According to rev-vdW-DF2//r2SCAN+rVV10, tetraisopropoxohafnium adsorbed on a full inhibitor layer of acetic acid (bound by AcOH + NH2* → C2H3O2* + NH3; 4.3 per nm²) on a-Si3N4 slab terminated by NH2 (4.3 nm⁻²) and NH (4.3 nm⁻²) (1.16 nm² cell) (remark: not checked against measurements; crowded by its periodic images; one patch of a glass that a learned potential made; the slab has a lower form) has a molecular adsorption energy (negative if bound) of -0.85 eV.

According to rev-vdW-DF2//r2SCAN+rVV10, HfCl4 adsorbed on a full inhibitor layer of iodoethane (bound by EtI → C2H4* + I* + ½ H2; 2.7 per nm²), less one molecule per cell, on clean W(110) (1.48 nm² cell) (remark: not checked against measurements; the inhibitors move aside, over an unknown barrier; the reference layer relaxed to a lower form) has a molecular adsorption energy (negative if bound) of -1.67 eV.

According to r2SCAN+rVV10, bis(tert-butylimido)bis(dimethylamido)molybdenum adsorbed on a full inhibitor layer of acetylacetone (enol) (bound by Hacac → C5H7O2* + ½ H2; 3.3 per nm²), less one molecule per cell, on clean Mo(110) (1.54 nm² cell) (remark: not checked against measurements) has a molecular adsorption energy (negative if bound) of -0.96 eV.

According to rev-vdW-DF2//r2SCAN+rVV10, tricarbonyl(trimethylenemethane)ruthenium adsorbed on a full inhibitor layer of 1,3-dimethylimidazol-2-ylidene (bound by IMe → C5H7N2* + ½ H2; 3.4 per nm²), less one molecule per cell, on clean Cu(111) (1.48 nm² cell) (remark: not checked against measurements) has a molecular adsorption energy (negative if bound) of -0.42 eV.

According to optB88-vdW//r2SCAN+rVV10, MoO2Cl2 adsorbed on TiN(111) covered by a complete O layer continuing the N sublattice, with H on one third of the O atoms (0.93 nm² cell) (remark: not checked against measurements; crowded by its periodic images; the adsorbed molecule is an ion) has a molecular adsorption energy (negative if bound) of -1.12 eV.

According to HSE06-D3(BJ)//r2SCAN+rVV10, Mo(C6H6)2 adsorbed on a-Al2O3 with a surface OH coverage of 7.2 per nm² (1.11 nm² cell) (remark: not checked against measurements; a structure isn't fully relaxed; one patch of a glass that a learned potential made; the slab has a lower form) has a molecular adsorption energy (negative if bound) of -1.03 eV.

At the optB88-vdW//r2SCAN+rVV10 level, bis(ethylcyclopentadienyl)ruthenium adsorbed on a full inhibitor layer of benzotriazole (bound by benzotriazole + OH* → C6H4N3* + H2O; 2.1 per nm²), less one molecule per cell, on a-SiO2 with a surface OH coverage of 4.1 per nm² (1.45 nm² cell) (remark: not checked against measurements; a better pose may have been missed; one patch of a glass that a learned potential made; the reference layer relaxed to a lower form; the slab has a lower form) shows a molecular adsorption energy (negative if bound) of -1.16 eV.

According to HSE06-D3(BJ)//r2SCAN+rVV10, dichlorobis(cyclopentadienyl)hafnium adsorbed on amorphous HfO2 with 6.7 OH per nm² (1.19 nm² cell) (remark: not checked against measurements; one patch of a glass that a learned potential made) has a molecular adsorption energy (negative if bound) of -1.70 eV.

According to optB88-vdW//r2SCAN+rVV10, (cyclopentadienyl)trimethoxohafnium adsorbed on a full inhibitor layer of butanethiol (bound by BuSH → C4H9S* + ½ H2; 5.7 per nm²), less one molecule per cell, on clean Ru(0001) (1.57 nm² cell) (remark: not checked against measurements) has a molecular adsorption energy (negative if bound) of -0.93 eV.